With optB88-vdW//rev-vdW-DF2, we obtain for OOH adsorbed on Ir(111) with a precoverage of 7.8 CO nm⁻² (periodic surface cell of 1.03 square nanometres) (remark: the same calculation in rev-vdW-DF2 missed its lab check on clean surfaces; the layer rearranges into a higher form than its reference, and a lower one may exist; an adsorbed state may be short-lived) a formation energy referenced to gas-phase H2O and H2 of 3.44 eV and an adsorption energy penalty vs. the clean surface (positive = weaker binding) of 0.30 eV.
Calculations on SiH3SiH2 adsorbed on Cl-precovered Rh(211) with 5.6 Cl atoms per nm² (periodic surface cell of 1.07 square nanometres) with r²SCAN+rVV10//rev-vdW-DF2 (remark: the same calculation in rev-vdW-DF2 missed its lab check on clean surfaces; a bond is so stretched that an adsorbate may be little more than its pieces; an adsorbed state may be short-lived; the slab's lower magnetic state isn't used) yield a formation energy referenced to gas-phase SiH4 and H2 of -2.27 eV and an adsorption energy penalty vs. the clean surface (positive = weaker binding) of 0.71 eV.